Computed values

Compound & Symmetry & Case & Functional & Remark & Result \\
\hline
PbCd2Se3 & Imm2 & - & LDA & doubtful: it includes the strain energy of another functional's geometry & formation energy per atom -0.39 eV per atom \\
Ba2CuO3 & Immm & - & PET-MAD-S 1.6 (machine-learned potential) & - & mean atomic volume 17.0 Å³ per atom \\
TiRh5 & Cmmm & -1% uniaxial strain parallel to [001] & r2SCAN & - & wavenumber of the lowest-lying optical phonon at the Brillouin zone centre (negative if imaginary) 134.5 cm-1 \\
Si2CGe & P-4m2 & pressurized to 10 GPa & PET-MAD-S 1.6 (machine-learned potential) & - & mean atomic volume 13.9 Å³ per atom \\
zinc-blende CaTe & - & - & r2SCAN & without LO-TO splitting & ω_max(Γ) 178 cm-1 \\
chalcopyrite CdSiSb2 & - & - & PET-OMAD-S (machine-learned potential) & - & shear modulus (VRH average) 22.03 GPa; Young's modulus (Voigt–Reuss–Hill average) 57.54 GPa; elastic constant C11 70.09 GPa; elastic constant C12 40.07 GPa; elastic constant C13 40.13 GPa; elastic constant C33 63.67 GPa \\
In7Sn2 & P-31m & - & PBEsol+SOC & doubtful: it includes the strain energy of another functional's geometry & formation energy per atom -0.01 eV per atom \\
Ba2IrZnO6 & Fm-3m & pressurized to 6 GPa & AM05+U & not the ground state & calculated E_gap 0.00 eV \\
Zn4AuCu & P4/mmm & - & HSE06 & - & calculated E_gap 0.00 eV \\
RbBaSb & P4/nmm & - & PBEsol & doubtful & direction-averaged hole mass m_h (harmonic mean) 1.117 m_0 \\
HfS2 & R-3m & pressurized to 1 GPa & HSE06+D3 & - & calculated lowest direct band-gap energy E_dir 2.918 eV \\
TlSbS3 & Cmc21 & - & HSE06+D3(BJ) & - & formation energy per atom -0.27 eV per atom \\